Ti7FeIn4N4 (P-6m2), far pair / DFT (PBEsol) / density of states within about 0.4 eV of the Fermi level 0.549 states/eV per atom / spin polarisation near the Fermi level -10.71 % / net spin moment of the cell 4.25 μB / largest spin moment on one atom 1.979 μB / interaction energy of the pair (negative for attraction) -0.086 eV
tavorite LiNiSO4F, neutral V_S defect, 32-atom cell, from the pure elements / r2SCAN meta-GGA / formation energy 9.76 eV